DFT results

hexagonal Laves phase Be2V | r2SCAN meta-GGA (remark: the magnetic order is undecided) | total magnetic moment per atom 0.00 μ_B/atom
Ga5Sc3 [Pnma] | r2SCAN meta-GGA | total magnetic moment per atom 0.00 μ_B/atom
Br3HgIn2Se2 [P-1] | r²SCAN+rVV10 | total magnetic moment per atom 0.00 μ_B/atom
BeCr2S4 [Fd-3m] | r2SCAN meta-GGA | total magnetic moment per atom 0.00 μ_B/atom
N12Sc7Ti4 [P-1] | r2SCAN meta-GGA | total magnetic moment per atom 0.00 μ_B/atom
C2Na3Pd [R-3m] | vdW-DF-cx | total magnetic moment per atom 0.00 μ_B/atom
Ge4Ir [P3_121] | r2SCAN meta-GGA | total magnetic moment per atom 0.00 μ_B/atom
terbium orthoferrite [R3c] | r²SCAN+U (remark: 4f moments left out) | total magnetic moment per atom 0.00 μ_B/atom